Computed values

## Al₃P₂As (space group P3m1, #156)
PBE results
mh* (harmonic average over directions): 0.380 m_e
Voigt–Reuss–Hill shear modulus: 43.11 GPa
modulus of elasticity (Hill average): 109.0 GPa
elastic constant C11: 140.6 GPa
elastic constant C12: 52.10 GPa

## Sn₂S₃Se (space group Imm2, #44), -2.4% strain applied along the [100] axis
GLLB-SC results
remark: doubtful
mh* (harmonic average over directions): 0.516 m_e

## Ti₂HfBa₃O₉ (space group Pmm2, #25)
r2SCAN results
remark: doubtful
mh* (harmonic average over directions): 1.304 m_e

## MgLa2TiO6 (space group P21/c), +1.5% shear strain between [010] and [100]
PBEsol results
remark: doubtful
mh* (harmonic average over directions): 1.148 m_e

## MgGeO3 (space group P4mm)
PBE+D3(BJ) results
remark: doubtful
mh* (harmonic average over directions): 1.187 m_e

## GaAlInScO₆ (space group R3, #146), (0001) biaxial strain, ε = -0.75%
vdW-DF results
remark: doubtful
mh* (harmonic average over directions): 2.551 m_e

## GeTiO₃ (space group I4/m, #87), under 0.5 GPa pressure
PBE results
mh* (harmonic average over directions): 1.104 m_e

## BiSbSe₂Te (space group R3m, #160)
PBE+D3(BJ) results
mh* (harmonic average over directions): 0.126 m_e
Voigt–Reuss–Hill shear modulus: 24.44 GPa
modulus of elasticity (Hill average): 60.79 GPa
elastic constant C11: 83.56 GPa
elastic constant C12: 24.02 GPa

## Sn₂CdGeO₄ (space group Cm, #8), under 4.5 GPa pressure
rev-vdW-DF2 results
mh* (harmonic average over directions): 1.419 m_e

## alpha-PbF2 (space group Pnma), +3.6% biaxial strain in the (001) plane, other dimensions held
vdW-DF-cx results
mh* (harmonic average over directions): 2.012 m_e
strain energy Es: 13.70 meV/atom
mean in-plane stress (negative in compression): 3.443 GPa

## CsLuCl4 (space group R-3m)
PBEsol results
remark: doubtful
mh* (harmonic average over directions): 2.501 m_e

## VLi₂SbO₆ (space group P4/m, #83)
PBE results
mh* (harmonic average over directions): 1.632 m_e

## TiSiC2 (space group P63mc)
PBEsol results
remark: doubtful
mh* (harmonic average over directions): 1.566 m_e

## LiKH₂S₂ (space group P4̄m2, #115), under 16 GPa pressure
PBE+D3(BJ) results
mh* (harmonic average over directions): 0.893 m_e

## AlScO₃ (space group C2/m, #12), (001) biaxial strain, ε = -1.5%
PBE results
mh* (harmonic average over directions): 2.114 m_e
strain energy Es: 5.021 meV/atom
mean in-plane stress (negative in compression): -5.048 GPa

## CuCsCl₃ (space group C222₁, #20), (001) biaxial strain, ε = +1%
BLYP+D3 results
remark: doubtful: the gap is so narrow that the bands may be inverted
mh* (harmonic average over directions): 2.159 m_e